According to HSE06 hybrid DFT, La2Ni3MnSi4 (space group P-4m2) has an E_f of -0.7 eV per atom.
At the OFR2 level, YCuZnGe2 (space group I4mm) (remark: doubtful: it includes the strain energy of another functional's geometry) shows an E_f of -0.4 eV per atom.
According to PET-OMAD-S (machine-learned potential), Sr2Mg2ZnHg3Si4 (space group Cm) (Cm order with 50% unlike pairs) has an E_f of -0.2 eV per atom.
According to r2SCAN meta-GGA, Ta2S5 (space group C2/c) has an E_f of -0.9 eV per atom.
At the OFR2 level, In2Al3As3Sb2 (space group Imm2) (remark: doubtful: it includes the strain energy of another functional's geometry) shows an E_f of -0.3 eV per atom.
According to SevenNet-l3i5 (machine-learned potential), Zr2Pt3Pd3 (space group Pmmm) has an E_f of -0.9 eV per atom.
According to PET-OMat-S+D3(BJ) (machine-learned potential), ZrSn2PtSe8 (space group P2/m) has an E_f of -0.6 eV per atom.
At the TPSS level, CSe2 (space group Pa-3) (remark: doubtful: it includes the strain energy of another functional's geometry) shows an E_f of 1.5 eV per atom.
According to r2SCAN meta-GGA, Ti2Nb2WRu3 (space group P4mm) has an E_f of -0.4 eV per atom.
At the HSE06 hybrid DFT level, Cs2PdF6 (space group Fm-3m) shows an E_f of -2.2 eV per atom.
According to r2SCAN meta-GGA, ordered RuAl1.5Ga0.5 (space group C2) has an E_f of -0.7 eV per atom.
At the PET-OMat-S (machine-learned potential) level, Zr2Te (space group Cmcm) shows an E_f of -0.5 eV per atom.
According to GAM, Sn4N (space group Cmce) (remark: doubtful: it includes the strain energy of another functional's geometry) has an E_f of 0.4 eV per atom.
According to HSE06 hybrid DFT, Mg2VPN4 (space group Fmm2) (remark: doubtful: it includes the strain energy of another functional's geometry) has an E_f of -0.9 eV per atom.
According to RPA@r2SCAN, LaPdAs (space group P-6m2) has an E_f of -1.3 eV per atom.
According to MACE-MPA-0 (machine-learned potential), YTaN2 (space group P3m1) (P3m1 order with 38% unlike pairs) has an E_f of -1.4 eV per atom.
According to PET-MAD-S 1.6+D3(BJ) (machine-learned potential), HgB2C8N8 (space group P-3m1) has an E_f of 0.3 eV per atom.
At the optPBE-vdW level, BaRhSeO6 (space group P312) shows an E_f of -1.4 eV per atom.
At the DFT (PBEsol) level, Ni4Sn3Bi (space group Cm) shows an E_f of -0.2 eV per atom.
At the DFT (PBEsol) level, TaWN (space group P4/nmm) shows an E_f of -0.9 eV per atom.
According to RPA@r2SCAN, AsSeBr (space group P63mc) has an E_f of -0.3 eV per atom.
According to SevenNet-l3i5 (machine-learned potential), MnAl12 (space group Im-3) has an E_f of -0.1 eV per atom.
At the HSE06 hybrid DFT level, Au9CuNi2 (space group Cmmm) (remark: doubtful: it includes the strain energy of another functional's geometry) shows an E_f of 0.0 eV per atom.
According to rev-vdW-DF2, CuGaSe2 (space group Ibam) has an E_f of -0.3 eV per atom. Measurements on CuGaSe2 (I-42d) find a formation enthalpy of -316.6 kJ/mol.